Computed values

crystal	symmetry	method	result	observed
LiB3O5 (lithium triborate)	P1	r²SCAN+D4	crystal density 2.76 g/cm3; ΔE vs. competing phases 71 meV/atom	LiB3O5 (Pna21): density = 2.47 g/cm³ (single crystal, X-ray density, X-ray diffraction)
Mo4LaC4	I4/m	r2SCAN	crystal density 7.94 g/cm3; ΔE vs. competing phases -38 meV/atom; cohesive energy 6.57 eV/atom; density of states at the Fermi energy 0.52 per eV per atom	-